DFT (r2SCAN) gives an In atom (with a share of the trapped electrons; neighbours O at 2.06 and 2.14 Å; nearest metal Zn at 2.56 Å; 2.48 Å from the defect) at an O vacancy holding one H (charge -1; as H on metal; the missing O was bonded to 2 In and 1 Ga; nearest metals Ga at 2.0 Å, In at 2.6 Å, In at 2.9 Å, Ga at 2.9 Å and Zn at 3.3 Å) in low-density amorphous InGaZnO<sub>4</sub> (5.53 g/cm³) (remark: such values missed their lab check, which had only other elements; a learned potential made the glass; metals trap two of the electrons, and in HSE06 such forms are almost never as stable as charge +1) an indium-115 quadrupolar coupling C_Q of -566 MHz and a quadrupolar asymmetry parameter η<sub>Q</sub> of 0.86.